Calculations on NbGeSb (P4/nmm) with r2SCAN+rVV10 yield a net moment of 0.00 μB/atom.
Calculations on Be2OsC6N6 (P-3m1) with r2SCAN+rVV10 yield an energy of formation of -0.12 eV/atom.